[DFT-r2SCAN] alpha-TeO2 (P41212), F dopant on an O site (F(O)): F–Te nearest-neighbour bond length for charge +1 = 1.97 Å, F displacement from the ideal lattice site, charge state +1 = 0.21 Å, F–Te nearest-neighbour bond length for charge -1 = 2.14 Å, F displacement from the ideal lattice site, charge state -1 = 1.11 Å